crystal  space group  system  method  remark  result
an O vacancy near the interface of orthorhombic Hf0.5Zr0.5O2(100) on amorphous Al2O3  -  4.2 Å into the amorphous Al2O3 from interface 1, at a site bonded to 3 Al  HSE06  one site in one model; a metastable level; this method missed its lab check; includes rebonding  frozen-geometry +1 → 0 transition level above the valence-band top of orthorhombic Hf0.5Zr0.5O2 5.26 eV; E_relax after vertical transition (+1 → 0) 1.65 eV; frozen-geometry 0 → +1 transition level above the valence-band top of orthorhombic Hf0.5Zr0.5O2 1.47 eV; E_relax after vertical transition (0 → +1) 2.14 eV; 1D configuration coordinate offset ΔQ, charge states +1/0 7.0 amu^½ Å
the third transition state in the aqueous cleavage of the Ge-O bond of Ge(OH)-OGeOH (a cluster model of GeO) by water  -  3 further explicit waters, in pure water, associative path; at this point: Ge-O forms and Ge-O breaks  ωB97M-V/SMD//B3LYP-D4  -  Wiberg index of the scissile Ge–O bond to the leaving group 0.35; intrinsic atomic orbital partial charge on the central germanium atom 0.85 e; IAO partial charge of the leaving oxygen atom -0.77 e; Wiberg bond order of the Ge–O bond being formed 0.08
amorphous 1:1:4 indium-gallium-zinc oxide  -  In atom (bonded to 4 O; 2.75 Å from the defect) at interstitial H (charge +1; as a hydroxyl; nearest metals Zn at 2.4 Å, Ga at 2.4 Å, Zn at 2.6 Å, In at 2.7 Å and Ga at 3.3 Å)  r²SCAN  not checked against measurements; a learned potential made the glass; includes a lasting rearrangement of the glass; without the cell's charged background, about 0.2 eV higher per unit of positive charge; with the core hole its sign may differ  ΔE_B(In 1s, initial state) with respect to the pristine-film In average -0.26 eV; initial-state In 1s core-level shift (CLS) from the same atom's binding energy in the pristine structure -0.31 eV
Rh  Fm-3m, #225  Be diffusion via vacancies, substitutional on the Rh site, paired with V_Rh  r²SCAN  -  QTAIM charge of Be in the ground-state configuration 1.49 e; Be magnetic moment in the lowest-energy configuration 0 μB; ΔV_rel (ground state) -8.5 Å^3; closest Be-Rh contact in the lowest-energy structure 2.63 angstrom
zircon-type HfSiO4  -  Zn_Hf, charge -1, spin 1/2, about Cs symmetry, nucleus: Hf with 8 O at 2.08 to 2.30 Å, 2.16 Å from the atom with the most spin  r2SCAN on HSE06 geometries  this charge is never the stable one; the isotropic part lacks core polarization  isotropic hyperfine coupling constant of ¹⁷⁷Hf -14.2 MHz; dipolar ¹⁷⁷Hf hyperfine coupling constant T (A∥ = a_iso + 2T) -0.44 MHz
O-covered Ir(111) (0.25 ML, fcc sites, 2×2)  -  N atom (in C4H11NSi; bonded to 2 C and Si, and to Ir of the surface) of reacted SiH3(NEt2) (split into C4H11NSi (on Ir and O), OH (with O from the slab, with no bond to the surface) and H (on Ir)), adsorbate coverage of 0.98 per nm²  r2SCAN ΔSCF on r2SCAN+rVV10 geometries  its lab check passed, but had no case like this; other products may be lower  N 1s core-level binding energy relative to E_F (calibrated against one experimental peak) 398.38 eV
the reaction (CH3)2NNH2* → CH3N(CH2)NH2* + H* on Ni(111)  -  -  harmonic transition-state theory on rev-vdW-DF2  this method missed its lab check on barriers  lg(k_fwd/s⁻¹) at 200 °C 6.6; lg(k_fwd/s⁻¹) at 300 °C 7.7; lg(k_fwd/s⁻¹) at 400 °C 8.6; log₁₀(k_−1/s⁻¹), reverse step, per site with θ = 1 for each reacting adsorbate, T = 300 °C 6.3; log10 of the reactive sticking coefficient at 300 °C 0.0
t-phase Hf0.5Zr0.5O2 (space group P42/nmc) with 9.38 cation% Sc and 9.38 cation% P  -  fully relaxed, single Hf13Zr13Sc3P3O64 SQS  HSE06  the same calculation in r2SCAN+rVV10 missed its lab check; the tetragonal cell is distorted, and is tetragonal only on average; the cell is held, and may deform if free  average clamped static dielectric constant 31.7; lowest principal static κ at fixed strain 22.7; median principal value of the static relative permittivity tensor, constant strain 31.3; highest principal static relative permittivity at constant strain 41.1